Calculated properties

r2SCAN ΔSCF on r2SCAN+rVV10 geometries run on α-cristobalite SiO2(101) surface with 4.9 single silanol groups per nm², Cl atom (in ClH3MoO3; bonded to Mo) of the adsorbed product of the step O-MoCl2(OH)2* + H2O → O-MoCl(OH)3* + HCl (earlier: MoCl5 binds at O-H and loses Cl as HCl, then H2O replaces the grafted group's Cl with OH, releasing HCl (twice)), surface coverage 0.61 nm⁻² (remark: not checked against measurements; the product may have lower forms) finished: core-level Cl 2p3/2 binding-energy shift (relative to Cl bonded to H in gaseous HCl) = -3.38 eV, initial-state part of the Cl 2p3/2 shift (relative to Cl bonded to H in gaseous HCl) = -1.16 eV, final-state (screening) part of the Cl 2p3/2 shift (relative to Cl bonded to H in gaseous HCl) = -2.22 eV